Mn4Nb2O9 in P-3c1 by r2SCAN0 -> E_f -2.6 eV/atom